Calculated properties

Crystal; Symmetry; System; Method; Remark; E_min of H ions to transfer Ed (any surviving defect) [eV]; E_min of He ions to transfer Ed (any surviving defect) [eV]; E_min of B ions to transfer Ed (any surviving defect) [eV]; E_min of F ions to transfer Ed (any surviving defect) [eV]; E_min of Ar ions to transfer Ed (any surviving defect) [eV]; E_min of As ions to transfer Ed (any surviving defect) [eV]
AlSb; No. 216; Sb primary knock-on atom (PKA), primary knock-on atom with 4 bonds to Al, directed along [0.32 -0.48 1], 26° from head-on with a bonded neighbor, aimed 1.2 Å wide of the Al atom 2.4 Å ahead, 144-atom system at 0 K; r2SCAN molecular dynamics; "not checked against measurements; from the kinematics of one head-on collision with a free atom"; 421; 111; 45.7; 29.3; 18.4; 14.5
WSe2; -; Se primary knock-on atom (PKA), 2H, atom with 3 W neighbours, 168-atom supercell, 0 K, lattice constants from r2SCAN+rVV10, PKA direction ≈3° from [11-20], 47° from the direction to a bonded neighbour, path passing 0.2 Å from the Se atom 3.3 Å along it; r2SCAN molecular dynamics; "not checked against measurements; from the kinematics of one head-on collision with a free atom"; 571; 155; 67.0; 45.4; 31.8; 28.4